Calculated properties

Q: What does HSE06 (partly with r2SCAN force constants) + T-matrix and Boltzmann transport give for a beryllium substitutional on carbon in 3C-silicon carbide (F4̄3m) (+4 charge state, Be relaxes to an interstitial-like position next to the vacated site, phonon scattering by free carriers not included) (remark: the same calculation in r2SCAN missed its lab check on dopants that give free carriers; the defect's scattering is probably a little low; may not be converged in the phonon mesh; from a small supercell, whose images affect the defect strongly)?
A: The n_defect for a 10% reduction in κL at 300 K is 3.3e+18 cm⁻³ and the n_defect for a 50% reduction in κL at 300 K is 6.2e+19 cm⁻³.